orthorhombic ordered Si0.5Ge0.5 (space group Pmma); DFT (PBEsol); cell length a 3.925 Å; cell length b 3.934 Å; unit-cell edge length c 5.555 Å
triclinic MoTe4Br (space group P-1), Cl_Te defect (site 3 of 4), 1 in 16; PBE+D3(BJ); highest spin magnetic moment among all atomic sites 0.267 μ_B
gallium selenide, neutral Ga_Se defect in a sheet, 36-atom cell; HSEsol (remark: doubtful); EA 4.91 eV
MoSi2-type Ti2Zn (space group I4/mmm), neutral Ti vacancy, 27-atom cell; DFT (PBE); average outward movement of the atoms coordinating the defect site -0.059 Å; displacement d_max of the most displaced host atom 0.235 Å
cubic GaNb4Se8 (space group F-43m), (001) surface plane, 15.5 Å film; DFT (PBEsol); average DOS within approximately ±0.2 eV of the Fermi level 0.443 states/eV per atom
half-Heusler TiPtGe (space group F-43m), neutral Ge vacancy, 24-atom cell, from the pure elements; DFT (PBE); E_f 3.69 eV
monoclinic Bi2Sb2Se3Te3 (space group Pm); PBEsol+D3(BJ) (remark: doubtful: it includes the strain energy of another functional's geometry); enthalpy of formation -0.20 eV per atom
Ru2Al3 (space group I4/mmm), Zn substituting for Al (next to 6 Al and 8 Ru), 1 in 15; WC; average DOS within approximately ±0.4 eV of the Fermi level 0.342 states/eV per atom
cubic ordered PbTe0.75S0.25 (space group Pm-3m); PET-MAD-S 1.6 (machine-learned potential); highest Γ-point phonon frequency of the simulation cell 68.23 cm⁻¹
hexagonal Mg3Sc (space group P6_3/mmc); DFT (LDA); mixing energy relative to Sc and Mg in the P63/mmc structure -30.55 meV atom⁻¹
rhombohedral ordered AlP0.4As0.6 (space group R3m), (11-20) surface plane, 4.0 Å film; AM05; valence band maximum below the vacuum level 5.66 eV
cubic Ge5C3 (space group P-43m); DFT (PBEsol); enthalpy of formation 0.59 eV per atom
cubic lead fluoride (space group Fm-3m), (111) surface plane, 10.2 Å film; DFT (PBEsol); EA 2.44 eV
tetragonal CsScF4 (space group I-4m2), (100) surface plane, 4.1 Å film; PET-OMAD-S (machine-learned potential); γ_surf 0.08 J m-2
orthorhombic VTiSi2 (space group Cmmm), (010) surface plane, 6.3 Å film; DFT (PBEsol); average DOS within approximately ±0.2 eV of the Fermi level 0.802 states/eV per atom; spin polarisation near the Fermi level -8.72 %; highest spin magnetic moment among all atomic sites 0.670 μ_B
trigonal strontium cerate (space group P3m1), (11-20) surface plane, 3.9 Å film; hybrid DFT (HSE06); EA 1.66 eV
tetragonal ordered Al0.375Ga0.625N (space group I-4m2); DFT (PBEsol); D_calc 5.093 g/cc; mean nearest-neighbour distance 1.910 Å; cell length a 6.302 Å; unit-cell edge length c 8.894 Å; mean nearest-neighbour (NN) distance of gallium for a coordination number of 4 1.947 Å; mean nearest-neighbour (NN) distance of aluminum for a coordination number of 4 1.898 Å
α-tungsten trioxide (space group P4/ncc), N_O defect (next to 1 W), 4.17% N; PBE0 (remark: doubtful: the cells may differ in a second way, such as a distortion that only some of them made, so their differences needn't come from the stated change); computed widest gap in the density of states around E_F 1.071 eV [expt.: undoped WO3 (monoclinic I (γ), P21/c): band gap = 2.71 eV (quasi-cubic-like crystals, nearly equal {002}, {200}, {020} facets)]
rhombohedral IGZO (space group R3m), Ge_Ga defect, 1 in 4; DFT (LDA); substitution energy 1.68 eV
monoclinic Ga2Al2SiO8 (space group Cm); DFT (PBEsol); enthalpy of formation -2.58 eV per atom
Mo2S3Se (space group P3m1), Sb substituting for S (site 2 of 3), 16.7% Sb; PBE+D3(BJ); cell length a 3.180 Å; unit-cell edge length c 12.61 Å; average distance from the dopant site to its 3 nearest neighbors 2.879 Å; volume change per atom 3.185 %
rhombohedral ordered Sn0.5Ge0.5Te (space group R3m), (11-20) surface plane, 4.3 Å film; DFT (PBEsol); γ_surf 0.27 J m-2
monoclinic TiGeAs2O (space group P2_1); DFT (PBE); D_calc 4.310 g/cc; mean nearest-neighbour distance 2.072 Å; cell length a 6.366 Å; cell length b 5.847 Å; unit-cell edge length c 6.482 Å; conventional unit cell angle β 113.9 degrees
tetragonal NdOI (space group P4/nmm), free-standing 2D crystal, 1 layer; hybrid DFT (HSE06); highest spin magnetic moment among all atomic sites 2.834 μ_B
hexagonal pentaniobium trisilicide (space group P6_3/mcm), neutral H_i defect, 32-atom cell; DFT (PBE); displacement d_max of the most displaced host atom 0.038 Å
Ge3As4 (space group P-43m); PBE+D3(BJ); volume 22.9 Å^3/atom
tetragonal rhenium nitride tetrachloride (space group I4), neutral V_Re defect, 24-atom cell, from the pure elements; rev-vdW-DF2; E_f 6.04 eV
3R-molybdenum disulfide (space group R3m), free-standing 2D crystal, 1 layer; DFT (LDA); EA 4.38 eV [expt.: MoS2 (P63/mmc): electron affinity = 4 eV]
tetragonal Zr2CN (space group P4/nmm), neutral V_N defect, 32-atom cell, from the pure elements; DFT (PBEsol); E_f 3.62 eV
ZrVWC2 (space group R3m), (11-20) surface, 7.7 Å film; DFT (r2SCAN) (remark: doubtful: it includes the strain energy of another functional's geometry); γ_surf 2.94 J m-2
tetragonal lithium hexafluoroplatinate(IV) (space group P4_2/mnm), (001) surface plane, 9.2 Å film; HSE06@PBE; computed E_gap 4.69 eV
cubic rhenium ditelluride (space group Pa-3); r2SCAN+rVV10 (remark: doubtful); average DOS within approximately ±0.4 eV of the Fermi level 0.962 states/eV per atom